Calculated properties

crystal; symmetry; system; method; remark; result
polar Pca2₁ phase of ZrO₂ with 6.25 cat.% In and compensating vacancies on 1.56% of O sites; -; zero stress, one Zr₃₀In₂O₆₃ special quasirandom structure (SQS); r2SCAN+rVV10; not checked against measurements; mean optical permittivity 5.00
isolated neutral Xe–Os atom pair; -; state: lowest found, energy reference: free atoms; scalar-relativistic CCSD(T); "not checked against measurements; lacks spin-orbit coupling, which matters here"; "interaction energy (1.2 Å apart) 143.0 eV; interaction energy (1.3 Å apart) 94.41 eV; interaction energy (1.4 Å apart) 62.17 eV; interaction energy (1.5 Å apart) 41.18 eV; interaction energy (1.6 Å apart) 27.42 eV; interaction energy (1.8 Å apart) 12.14 eV"
N_Cu in CuAl₂(001) (θ phase, Al-terminated, site depth 1.0 Å); -; N moves off-site on relaxation; BEEF-vdW on rescaled rev-vdW-DF2 geometries; "the same calculation in rev-vdW-DF2 missed its lab check on pure metals; metastable, as a structure with a displaced host atom lies lower"; substitution energy (N taken from gaseous NH3 minus 3/2 H2, Cu returned to solid Cu) 0.20 eV
a-Ta₂O₅ (4.7 OH/nm²); -; "reaction Ru(tmm)(CO)3 → Ru(tmm)(CO)2* + CO (Ru(tmm)(CO)3 = tricarbonyl(trimethylenemethane)ruthenium) at a full inhibitor layer of ethanol (bound by EtOH + OH* → C2H5O* + H2O; 4.7 per nm²), less one molecule per cell,, lateral cell area 1.27 nm², under 10 Pa of gas"; transition-state theory on r2SCAN+rVV10; "not checked against measurements; a higher saddle may lie on the way; from a constrained structure, not a true saddle; one patch of a glass that a learned potential made; the constraint may raise the top; the slab has a lower form; with estimated vibrations"; "log10 of the net rate per site in s⁻¹, ignoring competing reactions (150 °C) -34.7; log10 of the net rate per site in s⁻¹, ignoring competing reactions (250 °C) -28.2; log10 of the net rate per site in s⁻¹, ignoring competing reactions (350 °C) -23.8"
GaEt3 adsorbed on a free monolayer of MoS2; -; coverage 0.72 per nm², intact; HSE06-D3//r2SCAN+rVV10; not checked against measurements; adsorption energy (negative if bound) -1.03 eV
diamond cubic Si; Fd-3m; Pt on Si's site next to interstitial O, charge -1, spin 1/2, about Cs symmetry, nucleus: Si with 4 Si at 2.35 to 2.37 Å, 3.81 Å from the atom with the most spin, mean of 2 alike; r2SCAN on HSE06 geometries; sensitive to the k-mesh; net spin on the atom (in its Voronoi cell) 0.038 electrons
free-standing monolayer GeS (puckered); -; -; r2SCAN+rVV10 with spin–orbit coupling; such values missed their lab check; valence band maximum relative to the vacuum level -5.34 eV
amorphous InGaZnO₄; -; "Ga atom (bonded to 4 O; 2.84 Å from the defect) at interstitial H (charge +1; as a hydroxyl; nearest metals Ga at 2.5 Å, In at 2.6 Å, In at 2.8 Å, Zn at 2.8 Å and Ga at 2.8 Å)"; HSE06 on r2SCAN geometries; "such values missed their lab check; a learned potential made the glass; the sign means little, as η is near 1"; quadrupole coupling C_Q of ⁷¹Ga 19.5 MHz
amorphous indium gallium zinc oxide with an atomic ratio of In:Ga:Zn = 4:1:1; -; "Ga atom (with a share of the trapped electrons; neighbours O at 1.90, 1.92 and 1.97 Å; nearest metal Ga at 2.80 Å; 1.55 Å from the defect) at an O vacancy (charge 0; the missing O was bonded to 2 In and 2 Ga; nearest metals Ga at 1.5 Å, Ga at 1.7 Å, In at 2.3 Å, In at 2.4 Å and Ga at 3.4 Å)"; LAK on r2SCAN geometries; "such values missed their lab check; a learned potential made the glass; the structure isn't a minimum in HSE06"; "quadrupole coupling C_Q of ⁷¹Ga 16.6 MHz; field-gradient asymmetry η 0.36"
corundum (alumina); -; carbon substituting for oxygen, charge +3, spin 1/2, about C1 symmetry, nucleus: O with 4 Al at 1.85 to 2.00 Å, 2.51 Å from the atom with the most spin; PBEsol on HSE06 geometries; -; "isotropic ¹⁷O hyperfine coupling a -13.7 MHz; axial ¹⁷O hyperfine coupling b (A∥ = a + 2b) -6.84 MHz; quadrupole coupling eQVzz/h of ¹⁷O 2.61 MHz; net spin on the atom (in its Voronoi cell) 0.043 electrons"
HF/α-MoO₃(010) adsorption system (10.8 molecules nm⁻², initially clean surface); -; reaction HF(g) → HF(surface, split or whole), A = 1.29 nm² per surface cell; RPBE//r2SCAN+rVV10; "not checked against measurements; a rebuilt layer, which a real surface needn't reach; the slab may be too thin"; "mean reaction energy (from zero up to this coverage) -0.23 eV; mean reaction energy (from 7.0 per nm² up to this coverage) -0.14 eV"
germanium (Ge); Fd3̄m; substitutional B on the Ge site at the Lomer dislocation core, Burgers vector 1/2⟨110⟩, line along ⟨110⟩, glide plane (001), core structure: 5/7 ring, one defect per 16.1 Å of line; HSE06 on r2SCAN geometries; "the same calculation in r2SCAN missed its lab check in Si; an electronic state is unsure; the crystal between the cell's cores is strongly sheared"; binding energy to the dislocation (positive if they attract, charge -1) 0.76 eV
bixbyite indium oxide; Ia3̄; aluminum substituting for indium, In(S₆) site, q = +2, without phonon-carrier scattering, n_def = 1e20 cm⁻³; r2SCAN + T-matrix and Boltzmann transport; "this method missed its lab check on dopants that give free carriers; the defect's scattering is probably a little low"; lattice thermal conductivity at 300 K (with only the defect's force-constant change) 9.81 W/(m K)
the reaction CH3NH2* → CH3NH* + H* on Ni/Si-terminated NiSi(010) (axes b < a < c); -; -; rev-vdW-DF2; not checked against measurements; reaction energy (each species adsorbed separately) -0.27 eV
the gas-phase protolysis MoF6 + H2O2 → Mo(OOH)F5 + HF; -; -; transition-state theory with Eckart tunneling on CCSD(T)//ωB97X-D3(BJ); "the same calculation in ωB97M-V missed its lab check on rates; its basis overbinds saddles with such heavy atoms, so the barrier is probably too low"; "log10 of the rate constant in cm³ molecule⁻¹ s⁻¹ (100 °C, high-pressure limit) -22.0; log10 of the rate constant in cm³ molecule⁻¹ s⁻¹ (200 °C, high-pressure limit) -20.3; log10 of the rate constant in cm³ molecule⁻¹ s⁻¹ (300 °C, high-pressure limit) -19.2; log10 of the rate constant in cm³ molecule⁻¹ s⁻¹ (400 °C, high-pressure limit) -18.3"
amorphous ternary oxide containing indium and gallium in a mole ratio of 3 to 1; -; "In atom (bonded to 6 O; 3.05 Å from the defect) at interstitial H (charge +1; as a hydroxyl; nearest metals Ga at 2.3 Å, In at 2.6 Å, In at 2.8 Å, In at 3.0 Å and In at 3.0 Å)"; LAK on r2SCAN geometries; "such values missed their lab check, which had only other elements; a learned potential made the glass"; quadrupole coupling C_Q of ¹¹⁵In -376 MHz
amorphous indium gallium zinc oxide with an atomic ratio of In:Ga:Zn = 3:1:1; -; "In atom (neighbours O at 2.08, 2.10, 2.11, 2.16, 2.29 and 2.58 Å; nearest metal Zn at 2.92 Å; 4.84 Å from the defect) at an O vacancy (charge +1; the missing O was bonded to 3 In; nearest metals In at 1.9 Å, In at 2.1 Å, In at 2.7 Å, Zn at 3.2 Å and In at 3.6 Å)"; r2SCAN meta-GGA; "not checked against measurements; a learned potential made the glass; this method's Ga and In couplings were 30 to 70% too small in two measured radicals; the isotropic part lacks core polarization; this form is never the stable one in HSE06"; "isotropic ¹¹⁵In hyperfine coupling 31.9 MHz; principal ¹¹⁵In hyperfine value (smallest in size) 29.9 MHz; principal ¹¹⁵In hyperfine value (middle in size) 30.1 MHz; principal ¹¹⁵In hyperfine value (largest in size) 35.5 MHz"
amorphous indium gallium zinc oxide with an atomic ratio of In:Ga:Zn = 1:1:2; -; O atom (bonded to 1 Ga and 2 Zn at 1.82 to 1.93 Å), quenched sample no. 2, free of defects; r2SCAN meta-GGA; "such values missed their lab check; a learned potential made the glass"; "quadrupole coupling C_Q of ¹⁷O 3.61 MHz; field-gradient asymmetry η 0.79"
a-SiO₂ (4.1 OH/nm²); -; "surface O atom (bonded to Si, and to Hf of the adsorbate; 0.6 Å below the adsorbate-free surface's top heavy atom; one of 2 alike) beside the adsorbed product of the step O-H* + O-Hf(NEt2)3* → (O)2Hf(NEt2)2* + HNEt2 (earlier: Hf(NEt2)4 binds at O-H and loses NEt2 as HNEt2), coverage = 0.69/nm2"; PBEsol ΔSCF on r2SCAN+rVV10 geometries; "its lab check passed, but had no case like this; one small patch, and a learned potential made the glass; the surface is metastable, as it has a lower form; the product may have lower forms"; "core-level O 1s binding energy (from the vacuum level of the adsorbate-free surface, calibrated to one measured line) 536.52 eV; core-level O 1s binding-energy shift (relative to the substrate's own line) -1.65 eV"
a-InGaZnO (In:Ga:Zn = 2:1:3) with one O atom replaced by N; -; charge 0, with N bonded to Zn at 1.96 Å, Zn at 2.06 Å, In at 2.09 Å, In at 2.19 Å; r2SCAN meta-GGA; a learned potential made the glass; Bader charge of that N -1.24 e
a-Si:H with 10 at.% H (H₁₂Si₁₀₈ model); -; reaction Si-H + H2O → Si-OH + H2 of one molecule with one Si-H bond, at one 1.5 Å bond picked as typical, with the attacked Si bonded to 2 H and 2 Si, and the leaving H to 1 Si; r2SCAN on r2SCAN+rVV10 geometries; "the same calculation in r2SCAN+rVV10 missed its lab check on reaction energies; a learned potential made the glass; some cells of the glass have a lower form"; reaction energy (from the free gas and the empty glass, with the by-product removed to the gas, negative if favourable) -0.56 eV
zirconium nitride (ZrN); Fm3̄m; vacancy-mediated migration of sodium, Zr-site substitutional–vacancy pair, vacancy also on the Zr site; RPBE on r2SCAN geometries; the same calculation in r2SCAN missed its lab check; activation energy of diffusion at a fixed vacancy concentration 3.62 eV
interstitial H at the interfaces of SiO₂ with both polar surfaces of 4H-SiC; -; 4.6 Å into the 4H-SiC from interface 1, the Si face, (0001), of 4H-SiC against SiO2, bonded to 1 C + 1 Si at charge +1, bonded to 3 Si at charge -1; HSE06 hybrid DFT; "one site in one model; a metastable level; this method missed its lab check"; "transition level above valence band of 4H-SiC (+1/0) 2.31 eV; transition level below conduction band of 4H-SiC (+1/0) 0.83 eV; transition level above valence band of amorphous SiO2 (+1/0) 4.42 eV; transition level below conduction band of amorphous SiO2 (+1/0) 3.05 eV"
bare TiN(100); -; "reaction HfCl4 → HfCl3* + Cl* at a full inhibitor layer of ethanol (bound by EtOH → C2H5O* + ½ H2; 6.7 per nm²), 1.78 nm² cell"; optB88-vdW//r2SCAN+rVV10; not checked against measurements; reaction energy (from the separated reactants to the adsorbed products) -0.56 eV